AuCoNa4O5 (Cmcm), neutral missing gold atom, 44-atom supercell
functional: r2SCAN
mean outward NN displacement Δr around the defect: 0.201 Å
greatest distance moved by any host atom: 0.296 Å

Ge3Si7Sn4 (P1), neutral missing silicon atom (site 7 of 7), 28-atom supercell
functional: r2SCAN
remark: doubtful: the result may have an error that comes from the set-up or the analysis
mean outward NN displacement Δr around the defect: -0.599 Å

Mg2ScY3 (P4/mmm), neutral missing yttrium atom (next to 8 Mg and 6 Y), 54-atom supercell
functional: r2SCAN
remark: doubtful: the result may have an error that comes from the set-up or the analysis
mean outward NN displacement Δr around the defect: -0.056 Å

Hf2SSe5Sn (P3m1), neutral missing selenium atom (site 2 of 5), 36-atom supercell
functional: r²SCAN+D3(BJ)
mean outward NN displacement Δr around the defect: 0.060 Å
greatest distance moved by any host atom: 0.062 Å

InNOZn (Pmc2_1), neutral missing oxygen atom, 32-atom supercell
functional: r2SCAN
mean outward NN displacement Δr around the defect: -0.050 Å
greatest distance moved by any host atom: 0.237 Å

ordered Mg0.5Zn0.5S0.875Se0.125 (Pm), neutral missing sulfur atom (site 2 of 7), 32-atom supercell
functional: HSE06
mean outward NN displacement Δr around the defect: -0.152 Å
greatest distance moved by any host atom: 0.674 Å

ordered Ba0.5Sr0.5Al2O4 (Imm2), neutral missing oxygen atom (site 3 of 3), 28-atom supercell
functional: PBEsol
mean outward NN displacement Δr around the defect: -0.138 Å
greatest distance moved by any host atom: 0.178 Å

In7Ir3 (Im-3m), neutral missing iridium atom, 40-atom supercell
functional: r2SCAN
mean outward NN displacement Δr around the defect: 0.077 Å
greatest distance moved by any host atom: 0.153 Å

Cl7Mo2O2Tl (P-1), neutral thallium on the molybdenum site (5-fold site), 24-atom supercell
functional: PBEsol
mean outward NN displacement Δr around the defect: 0.435 Å
greatest distance moved by any host atom: 1.149 Å

AlGa5P3Sb3 (Pmm2), neutral missing gallium atom (site 4 of 5), 24-atom supercell
functional: r2SCAN
mean outward NN displacement Δr around the defect: 0.034 Å
greatest distance moved by any host atom: 0.144 Å

Y3PdAuAgIn3 (P3), neutral In-on-Y antisite, 27-atom cell
functional: r2SCAN
mean outward NN displacement Δr around the defect: -0.016 Å
greatest distance moved by any host atom: 0.122 Å

NbS10Sn3Ti (P3m1), neutral missing sulfur atom (site 7 of 10), 45-atom supercell
functional: r²SCAN+D3(BJ)
mean outward NN displacement Δr around the defect: 0.383 Å
greatest distance moved by any host atom: 0.423 Å

Ga2InRuSc4 (R-3m), neutral missing ruthenium atom, 32-atom supercell
functional: r2SCAN
mean outward NN displacement Δr around the defect: -0.007 Å
greatest distance moved by any host atom: 0.036 Å

Au2CrPd (P4/mmm), neutral gold on the palladium site, 32-atom supercell
functional: r2SCAN
mean outward NN displacement Δr around the defect: 0.022 Å
greatest distance moved by any host atom: 0.023 Å

V3WAl2C2 (P3m1), neutral W vacancy, 32-atom cell
functional: r2SCAN
mean outward NN displacement Δr around the defect: -0.067 Å
greatest distance moved by any host atom: 0.076 Å

Ag6Al2La (P4/mmm), neutral missing lanthanum atom, 36-atom supercell
functional: r2SCAN
mean outward NN displacement Δr around the defect: -0.020 Å
greatest distance moved by any host atom: 0.104 Å

Cd2HgMg3Te6 (Cm), neutral missing tellurium atom (site 5 of 6), 36-atom supercell
functional: r2SCAN
mean outward NN displacement Δr around the defect: -0.150 Å
greatest distance moved by any host atom: 1.833 Å

Co7Ge (Pmm2), neutral missing germanium atom, 32-atom supercell
functional: r2SCAN
mean outward NN displacement Δr around the defect: -0.072 Å
greatest distance moved by any host atom: 0.106 Å

AgHfZr4 (P4/mmm), neutral missing zirconium atom (next to 4 Ag and 8 Zr), 24-atom supercell
functional: r2SCAN
mean outward NN displacement Δr around the defect: -0.065 Å
greatest distance moved by any host atom: 0.158 Å

K2Sn2S5 (C2/c), neutral S vacancy (site 1 of 3), 36-atom cell
functional: HSE06
mean outward NN displacement Δr around the defect: -0.293 Å
greatest distance moved by any host atom: 0.350 Å

ordered GeS0.25Se0.75 (Pc), neutral missing germanium atom (site 4 of 4), 32-atom supercell
functional: r²SCAN+rVV10
mean outward NN displacement Δr around the defect: 0.036 Å
greatest distance moved by any host atom: 0.654 Å

S4Sc3 (I4/mmm), neutral missing scandium atom (site 2 of 2), 35-atom supercell
functional: r2SCAN
mean outward NN displacement Δr around the defect: 0.057 Å
greatest distance moved by any host atom: 0.110 Å

MoNb5Sn2 (P-4m2), neutral missing tin atom, 32-atom supercell
functional: r2SCAN
mean outward NN displacement Δr around the defect: -0.037 Å
greatest distance moved by any host atom: 0.114 Å

ordered MgGa4.5Al0.5 (P4/mmm), neutral missing magnesium atom, 24-atom supercell
functional: r2SCAN
mean outward NN displacement Δr around the defect: -0.088 Å
greatest distance moved by any host atom: 0.175 Å